First-principles data

LiSn2As3 (Cmc21) by r2SCAN meta-GGA → formation energy -0.2 eV per atom
CuSc3O6 (R-3), neutral point defect V(O) by r2SCAN meta-GGA → change in total cell magnetization due to one vacancy 2 Bohr magnetons
(SF6)(F2) (C2/m), (2 0 -1) surface by r²SCAN+rVV10 → surface energy per unit area 0.1 J/m^2
ZnIr2S4 (Fd-3m), point defect H(i) by the study of a defect (r²SCAN, against HSE06's band edges) → formation energy of the defect with the Fermi level at mid-gap, under growth conditions that favour it 2.21 eV, E_f(H_i⁺, EF = E_VBM) 1.24 eV
Ba2Pt (P42/mnm) by r2SCAN meta-GGA → formation energy -0.7 eV per atom
BaMn4FeGe3 (P4/mmm) by r2SCAN meta-GGA → average volume per atom 19 Å3/atom
Ba4Ge3Bi (1 0 0) surface (Amm2) by r²SCAN+rVV10 → surface energy per unit area 0.4 J/m^2
AuTaO3 (C2/m), point defect H(i) by the study of a defect (r²SCAN, against HSE06's band edges) → formation energy of the defect with the Fermi level at mid-gap, under growth conditions that favour it 1.71 eV
Nb4WReB4 (P4/m) by r2SCAN meta-GGA → shear modulus of elasticity 204 GPa, Young's modulus 497 GPa
Al2Ge5O13 (C2/c), gap: G0W0 by the Bethe-Salpeter equation (on r²SCAN's bands) → lowest singlet exciton binding energy from the Bethe–Salpeter equation 0.322 eV, energy separation from S1 to the first bright excitonic state 0.000 meV, energy difference ΔE between the first non-dark singlet state and the lowest singlet state 0.000 meV, total oscillator strength f_tot of the first bright exciton 0.30 per nm³, polarization-maximized oscillator strength of the lowest bright excitonic transition 0.9 per nm³
ScInAl2O6 (1 0 0) surface (P21/m) by r2SCAN meta-GGA → surface energy per unit area 0.6 J/m^2
Cu5ZnGa2 (Pmm2) by r2SCAN meta-GGA → theoretical density 8.70 g/cm^3, energy relative to the most stable decomposition products 17 meV/atom, cohesive energy Ec 3.43 eV per atom, electronic density of states at the Fermi level N(EF) 0.27 per eV per atom
La3Rh3Si2 (Pnma) by r2SCAN meta-GGA → average volume per atom 22 Å3/atom
Hf2Ta2C3 (C2/m) by r2SCAN meta-GGA → formation energy -0.9 eV per atom
GaSbTe2 (Pnma) by HSE06 hybrid DFT → computed minimum vertical gap between the valence and conduction bands 0.92 eV, computed electronic band gap Eg with SOC included 0.82 eV
BaSi4O9 (Pbcm) by r2SCAN meta-GGA → formation energy -3.1 eV per atom
Li2ZnMo2O8 (R3) by r²SCAN+U → theoretical density 3.37 g/cm^3, energy relative to the most stable decomposition products 42 meV/atom
Cs3Be2AsS2 (C2/m) by HSEsol → formation energy -0.9 eV per atom
BaLaMgSbO6 (Pc) by DFT (PBEsol) → theoretical density 6.60 g/cm^3
AgAu3Sc2In2O8 (C2/m) by r2SCAN meta-GGA → magnetization M 0.0 μB/atom
K3Pd8Hg (10-10) surface (P3m1) by r2SCAN meta-GGA → surface energy per unit area 0.6 J/m^2
Ti7In2SnB6N2 (P3m1) by r2SCAN meta-GGA → theoretical density 5.99 g/cm^3, energy relative to the most stable decomposition products 37 meV/atom, cohesive energy Ec 5.92 eV per atom, electronic density of states at the Fermi level N(EF) 0.28 per eV per atom
Cu3Al5As2Se6 (I213) by r²SCAN+rVV10 → bulk modulus K 75 GPa
LaRhZnSi2 (I-4m2) by r2SCAN meta-GGA → average volume per atom 18 Å3/atom